At the PET-MAD-S 1.6 (machine-learned potential) level, Mg<sub>2</sub>Hg<sub>2</sub>Te<sub>3</sub>Se (Fmm2, No. 42) shows a volume per atom of 33 Å³ per atom. At the HSE level, BaAl<sub>2</sub>As<sub>2</sub> (R-3m, No. 166) (remark: doubtful) shows a calculated lowest direct bandgap of 0.881 eV. According to optPBE-vdW, MgMn<sub>3</sub>SeTe<sub>3</sub> (C2, No. 5) has a heat of formation of -0.4 eV atom⁻¹. At the r²SCAN level, Ti3NbB4 (Cm) shows an average DOS within approximately ±0.4 eV of the Fermi level of 0.432 states/eV per atom, a largest normal-mode wavenumber at the simulation cell's Brillouin-zone center of 730.5 cm^-1 and an enthalpy of mixing ΔH<sub>mix</sub> from the Cmcm end members NbB and TiB of -6.625 meV atom⁻¹.